Simulation summary

Li$_2$UO$_4$ (space group Pbam) (element: Li, temperature: 600, vacancies: 2) was studied in PET-OMat, by classical dynamics, where its log₁₀ of the lithium self-diffusion coefficient (or its upper limit) from molecular dynamics with a universal machine-learning potential at 600 K with 2% of Li sites vacant equals -5.85 cm²/s, its log10 partial ionic conductivity of lithium at 600 K with 2% of Li sites unoccupied (MD with a universal ML force field, value or upper bound) equals -0.61 S/cm and its Arrhenius activation energy of lithium diffusivity with 2% of lithium sites unoccupied from MD simulations using a foundation potential equals 0.10 eV.